crystal, space group, system, method, remark, effective mass of electrons [m0]
Li₃PO₄, I4̄2m, -, HSE06, -, 0.60
Nb₃TeCl₇, P3̄m1, -, HISS, -, 4.20
Zn₂HfO₄ (zinc hafnium oxide), Pbam, -, LDA, -, 0.31
As₂S₂Se, P2₁/c, "ultrathin sheet, 2 layers", rVV10, -, 1.14
CsRb2Au3SbAs, R3m, -, PBEsol, -, 0.29
ZrSe₂ (zirconium selenide), R3̄m, "ultrathin sheet, 4 layers", r2SCAN+D3(BJ), doubtful, 0.39
Zr₆TeSSe₁₀, P1, -, r2SCAN+rVV10, -, 0.50
AlGaTe₅ (aluminum gallium telluride), I4̄, -, PBEsol+D3(BJ), -, 0.18
ordered BaSe₀.₄S₀.₄Te₀.₂, Cm, -, r2SCAN, doubtful, 0.43
AgBC₄P₄, P4̄3m, -, r2SCAN, -, 1.81
La₂ScInO₆ (lanthanum scandium indium oxide), P2₁/c, -, PBEsol, -, 0.59
ordered Ba₀.₅Sr₀.₅CaZnN₂, Amm2, -, LDA, doubtful, 0.37
CaMg2P2O8, P-3, -, PBEsol, -, 0.50
ordered CsK₀.₇₅Rb₀.₂₅HgTe, P222, -, PBEsol, -, 0.50
Pd₄Zr₃SbPAs₂, Fmm2, -, HSE06, -, 0.33
CsTlZn₂Sb₂ (cesium thallium zinc antimonide), P3̄m1, -, LDA, -, 0.03
Al₃Ga₃SbP₂As₃, Cm, -, PBEsol, doubtful, 0.24
SrCaSb (strontium calcium antimonide), I4/mmm, -, r2SCAN, doubtful, 0.68
Hf₃S₅Te, P31m, "ultrathin sheet, 2 layers", mBEEF, -, 0.45
NiV₂F₁₂ (nickel vanadium fluoride), P1̄, "ultrathin sheet, 1 layer", r2SCAN, doubtful, 7.17
ZrSe₂I₂, C2/m, -, LDA, -, 0.91
intermetallic RbMgBi, P4/nmm, -, HSE06, -, 0.09
MoTe₂ (molybdenum telluride), P6̄m2, "ultrathin sheet, 1 layer", LAK, -, 0.53
intermetallic NaBaHgBi, F4̄3m, -, PBEsol, -, 0.16